First-principles data

| Compound | Space group | Case | Theory | Remark | Result | measured |
|---|---|---|---|---|---|---|
| ScGe (scandium monogermanide) | No. 63 | -1% biaxial strain in the (100) plane | DFT-PBEsol | - | volume 18.4 Å^3/atom | - |
| Sn4Ge3Si5 | No. 8 | +3% biaxial strain in the (100) plane | DFT-PBEsol | - | strain energy per atom 14.15 meV per atom; direction-averaged in-plane stress σ_ip (positive for tension) 2.815 GPa | - |
| Na3LuV2O8 | No. 14 | - | PBE+U | - | lattice parameter a 5.566 Å; lattice parameter b 9.747 Å; lattice constant c 8.875 Å; β (conventional cell) 125.2 degrees | - |
| Ca3ZnO4 | No. 187 | - | DFT (LDA) | - | ΔH_f -2.89 eV per atom | - |
| double perovskite strontium magnesium tungstate | No. 87 | - | PBEsol0 | - | theoretical electronic band gap 5.05 eV | optical gap = 3.6 eV (onset of absorption, approximate) |
| CsFeMnO4 | No. 8 | - | PBE+U | - | volume 19.9 Å^3/atom | - |
| CaFCl | No. 194 | +1% biaxial strain in the (11-20) plane | HSE06@PBE | - | theoretical electronic band gap 7.13 eV | - |
| TaSnSe4 | No. 187 | - | PBE+D3(BJ) | - | ΔH_f -0.42 eV per atom | - |
| BaSrZrTiO6 | No. 25 | - | DFT-PBE | - | d_max from Ba to its first coordination shell 3.033 Å | - |
| Hg3S2Se | No. 119 | - | r2SCAN+D3(BJ) | doubtful: it includes the strain energy of another functional's geometry | ΔH_f -0.28 eV per atom | - |
| Sr2TiHfO6 | I4/m | - | LAK | doubtful | hole conductivity effective mass (directional harmonic mean) 1.944 m0 | - |
| V3C2F | No. 115 | on the lattice of Ti3C2F | DFT-r2SCAN | - | DOS near E_F (about ±0.2 eV) 0.728 states/eV per atom; spin polarization near the Fermi level 23.76 %; maximum atom-resolved spin moment 1.515 μB | - |
| thortveitite-type yttrium disilicate | - | - | B3LYP | - | theoretical E_g (direct) 6.862 eV | - |
| TiNbRuAl | F-43m | at 2.5 GPa | MACE-MPA-0 (machine-learned potential) | - | volume 15.8 Å^3/atom | - |
| NbZr2O6 | No. 164 | +3.6% biaxial strain in the (0001) plane | DFT-PBEsol | - | strain energy per atom 21.83 meV per atom; direction-averaged in-plane stress σ_ip (positive for tension) 9.043 GPa | - |
| La2ScAlO6 | No. 123 | - | MACE-MPA-0 (machine-learned potential) | without LO-TO splitting | highest phonon wavenumber at q = 0 (without LO–TO splitting) 711 cm⁻¹ | - |